Calculated properties

r2SCAN+rVV10 gives PuSc2Se6Tl3 (C2/m) a largest sphere-integrated spin magnetisation of 4.79 μ_B.
r2SCAN+U gives C2MnNaO6 (P-1) a largest sphere-integrated spin magnetisation of 3.43 μ_B.
DFT (r2SCAN) gives CuIn2MnRh4 (P4/mmm) a largest sphere-integrated spin magnetisation of 4.00 μ_B.
DFT (r2SCAN) predicts that Mn2PtSb6 (P-31m) has a largest sphere-integrated spin magnetisation of 3.37 μ_B.
r2SCAN+rVV10 gives Cs2Li2NpS4 (C2/m) a largest sphere-integrated spin magnetisation of 2.93 μ_B.
DFT (r2SCAN) predicts that MnRhAs2 (Pmc21) has a largest sphere-integrated spin magnetisation of 3.35 μ_B and an energy difference E_non-AM − EAM between the most stable non-altermagnetic and altermagnetic orders of -88 meV per magnetic atom.
DFT (r2SCAN) predicts that Mn2Rh (Pnma) has a largest sphere-integrated spin magnetisation of 3.83 μ_B and an energy difference E_non-AM − EAM between the most stable non-altermagnetic and altermagnetic orders of -122 meV per magnetic atom.
r2SCAN+U+rVV10 predicts that botallackite (ClCu2H3O3) has a largest sphere-integrated spin magnetisation of 0.74 μ_B and an energy difference E_non-AM − EAM between the most stable non-altermagnetic and altermagnetic orders of -3.2 meV per magnetic atom.
DFT (r2SCAN) predicts that AuMnPt6 (P4/mmm) has a largest sphere-integrated spin magnetisation of 4.05 μ_B.
r2SCAN+U gives O5PPbV (P-1) a largest sphere-integrated spin magnetisation of 1.53 μ_B.
DFT (r2SCAN) gives CoLaMg (P-62m) a largest sphere-integrated spin magnetisation of 1.65 μ_B.
DFT (r2SCAN) gives BaF3 (Pmmn) a largest sphere-integrated spin magnetisation of 0.46 μ_B.
r2SCAN+U gives Mg2MoNbO6 (R3) a largest sphere-integrated spin magnetisation of 1.71 μ_B.
DFT (r2SCAN) predicts that AgBa3O9Ta2 (C2/m) has a largest sphere-integrated spin magnetisation of 0.48 μ_B.
DFT (r2SCAN) predicts that FeGeZn (Pmmm) has a largest sphere-integrated spin magnetisation of 2.31 μ_B.
DFT (r2SCAN) predicts that BiRhIrO6 (P42nm) has a largest sphere-integrated spin magnetisation of 0.45 μ_B, a mean spin splitting ⟨ΔEs⟩ of the filled bands (topmost 1 eV) of 0.040 eV, a mean spin splitting ⟨ΔEs⟩ of the empty bands (lowest 1 eV) of 0.023 eV, a maximum current spin polarization of 9 % and an energy difference E_non-AM − EAM between the most stable non-altermagnetic and altermagnetic orders of -2.5 meV per magnetic atom.